Computed values

* SrMgGe3 (Cmcm), (001) surface, 8.1 Å film: DFT-HSE06 density of states within about 0.2 eV of the Fermi energy 0.358 states/eV per atom
* Cr2GaC (R-3m): DFT-PBEsol density of states within about 0.2 eV of the Fermi energy 0.821 states/eV per atom, mean carrier speed at the Fermi energy 2.413 10⁵ m/s, spin polarization near the Fermi level -14.51 %, G_VRH 75.93 GPa, Young's modulus (Voigt–Reuss–Hill average) 200.5 GPa, elastic stiffness constant C11 315.4 GPa
* ScPd₂AgGa₂ (P-3m1), (10-10) slab, 7.6 Å film: DFT-r2SCAN density of states within about 0.2 eV of the Fermi energy 0.576 states/eV per atom
* VW (Fd-3m), (110) slab, 8.7 Å film: DFT-HSE06 density of states within about 0.2 eV of the Fermi energy 0.731 states/eV per atom
* FeRh₂Al₈, (001) film, about 11 Å thick (on the ordered crystal's own axes), with Si for the outermost Al: HISS density of states within about 0.2 eV of the Fermi energy 0.155 states/eV per atom, spin polarization near the Fermi level 40.34 %, highest spin magnetic moment among all atomic sites 2.738 μB
* HfRuSi (Pnma), (100) slab, 15.9 Å film: r2SCAN+D3(BJ)-ATM density of states within about 0.2 eV of the Fermi energy 0.517 states/eV per atom
* Mg₂PtAl (P6₃/mmc), (0001) slab, 12.9 Å film: HSE12 density of states within about 0.2 eV of the Fermi energy 0.231 states/eV per atom
* Ti₂Ge (I4/mcm), (101) slab, 3.9 Å film: DFT (LDA) density of states within about 0.2 eV of the Fermi energy 1.518 states/eV per atom
* NiCuF₆ (R-3), (11-20) slab, 7.3 Å film: DFT-PBEsol (remark: doubtful) density of states within about 0.2 eV of the Fermi energy 0.420 states/eV per atom, spin polarization near the Fermi level -24.43 %, highest spin magnetic moment among all atomic sites 1.654 μB
* Ti5Mo (P-1), (110) surface, 5.3 Å film: DFT-PBEsol density of states within about 0.2 eV of the Fermi energy 1.384 states/eV per atom
* CoNiCu3 (I4mm): DFT (LDA) density of states within about 0.2 eV of the Fermi energy 1.466 states/eV per atom, highest spin magnetic moment among all atomic sites 0.000 μB
* CaY₂Ru, (110) film, about 10 Å thick (on the ordered crystal's own axes), with Ba for the outermost Ca: vdW-DF3-opt1 density of states within about 0.2 eV of the Fermi energy 1.069 states/eV per atom
* Ta₅W (P4/mmm), (101) slab, 12.4 Å film: DFT-r2SCAN density of states within about 0.2 eV of the Fermi energy 1.044 states/eV per atom
* BaPdZn₂ (Cmcm), (001) slab, 11.3 Å film: DFT-PBEsol density of states within about 0.2 eV of the Fermi energy 0.497 states/eV per atom
* CaMg3Zn (P21/m), (010) surface, 4.3 Å film: DFT-r2SCAN (remark: doubtful) density of states within about 0.2 eV of the Fermi energy 0.690 states/eV per atom
* Ir (P6₃/mmc), (0001) slab, 6.6 Å film: optPBE-vdW density of states within about 0.2 eV of the Fermi energy 1.625 states/eV per atom
* Zr₅Ni₂ (C2/c), (100) slab, 7.6 Å film: r2SCAN+rVV10 density of states within about 0.2 eV of the Fermi energy 0.812 states/eV per atom
* Sc₂In₂S (R-3m), (11-20) slab, 3.5 Å film: DFT-PBEsol density of states within about 0.2 eV of the Fermi energy 1.043 states/eV per atom
* Y₄ScCu₅ (P4/mmm), (110) slab, 7.2 Å film: DFT-HSE06 (remark: doubtful) density of states within about 0.2 eV of the Fermi energy 0.615 states/eV per atom
* BaAuIn₂Ge (I4mm), (100) slab, 4.7 Å film: HSEsol density of states within about 0.2 eV of the Fermi energy 0.425 states/eV per atom
* MnFe2Pt8 (C2/m), (001) surface, 11.8 Å film: DFT-r2SCAN density of states within about 0.2 eV of the Fermi energy 0.674 states/eV per atom, spin polarization near the Fermi level -23.57 %, highest spin magnetic moment among all atomic sites 4.110 μB
* ZrTi4 (I4/m), (001) surface, 8.3 Å film: HSEsol density of states within about 0.2 eV of the Fermi energy 1.224 states/eV per atom
* FeRh₂In (Fm-3m): DFT-PBEsol density of states within about 0.2 eV of the Fermi energy 1.094 states/eV per atom, mean carrier speed at the Fermi energy 1.795 10⁵ m/s, spin polarization near the Fermi level -83.15 %, highest spin magnetic moment among all atomic sites 3.272 μB
* TiPt₅ (Cmmm), (100) slab, 5.8 Å film: TM density of states within about 0.2 eV of the Fermi energy 0.731 states/eV per atom